Simulation summary

hybrid DFT (HSE06) run on layered lithium niobite, platinum on the niobium site, sublattice concentration 1/8 (remark: doubtful: it includes the strain energy of another functional's geometry) finished: substitution energy = 6.82 eV
DFT (r2SCAN) run on tetragonal LaOsGe3 (I4mm, no. 107), tin on the germanium site (6-fold site), dopant: Sn, 6.67% finished: density of states within about 0.4 eV of the Fermi level = 0.360 states/eV per atom